Fe3Ni2 in P4/mmm, +1.5% biaxial strain in the (100) plane, other dimensions held
functional: DFT (PBE)
density of states within about 0.2 eV of the Fermi level: 0.705 states/eV per atom
spin polarisation near the Fermi level: -46.83 %
largest spin moment on one atom: 2.683 μB
mean in-plane stress, positive in tension: 6.103 GPa
experiment: unstrained Fe0.6Ni0.4 (alloy, Fm-3m): ordered moment 2.44 μB (polycrystal, for Fe, 298 K, disordered, neutron scattering)

1T-WTe2 in P-3m1
functional: DFT (LDA)
density of states within about 0.2 eV of the Fermi level: 0.391 states/eV per atom
mean Fermi velocity: 3.535 10⁵ m/s

BeAl in P-6m2, No. 187, pressure: 4 GPa
functional: DFT (LDA)
density of states within about 0.2 eV of the Fermi level: 0.391 states/eV per atom
mean Fermi velocity: 11.32 10⁵ m/s

AgCu3Ni2Sn2 in Amm2, No. 38
functional: DFT (LDA)
density of states within about 0.2 eV of the Fermi level: 0.429 states/eV per atom

PdNi3Sn4 in Pm
functional: DFT (r2SCAN)
density of states within about 0.2 eV of the Fermi level: 0.271 states/eV per atom

ordered ReS1.5Te0.5 in P3m1, No. 156
functional: vdW-DF-C09
density of states within about 0.2 eV of the Fermi level: 0.812 states/eV per atom
largest spin moment on one atom: 0.000 μB

V2CN in P4/mmm
functional: DFT (PBE)
density of states within about 0.2 eV of the Fermi level: 0.669 states/eV per atom
mean Fermi velocity: 4.545 10⁵ m/s

CuZnS2 in P3m1, No. 156
functional: DFT (PBEsol)
density of states within about 0.2 eV of the Fermi level: 0.457 states/eV per atom
mean Fermi velocity: 4.032 10⁵ m/s
shear modulus (Hill average): 27.25 GPa
Young's modulus (Hill average): 73.90 GPa
elastic constant C11: 121.0 GPa
elastic constant C12: 68.10 GPa

CoAgSn2 in P-3m1, No. 164
functional: DFT (PBEsol)
density of states within about 0.2 eV of the Fermi level: 0.646 states/eV per atom
mean Fermi velocity: 5.364 10⁵ m/s

CaHfFe4 in F-43m, No. 216
functional: DFT (PBEsol)
density of states within about 0.2 eV of the Fermi level: 0.788 states/eV per atom
spin polarisation near the Fermi level: 21.74 %
largest spin moment on one atom: 1.628 μB

C15 NaPt2, pressure: 2.5 GPa
functional: LDA+SOC
density of states within about 0.2 eV of the Fermi level: 0.444 states/eV per atom

LaPd2Sb2 in P4/nmm, No. 129
functional: DFT (PBE)
density of states within about 0.2 eV of the Fermi level: 0.392 states/eV per atom

NbZrN2 in P3m1, No. 156, [0001], [1-100] shear strain component = +1.5%
functional: DFT (PBE)
density of states within about 0.2 eV of the Fermi level: 0.708 states/eV per atom
mean Fermi velocity: 2.888 10⁵ m/s

ordered Sn2.5Ge0.5C2 in R3m, No. 160
functional: r2SCAN+rVV10
density of states within about 0.2 eV of the Fermi level: 0.142 states/eV per atom

MoNi in R-3m, No. 166
functional: DFT (PBEsol)
density of states within about 0.2 eV of the Fermi level: 1.215 states/eV per atom
mean Fermi velocity: 4.180 10⁵ m/s

ordered TiSi0.5Ge0.5 in Pmmm, No. 47
functional: DFT (PBE)
density of states within about 0.2 eV of the Fermi level: 0.614 states/eV per atom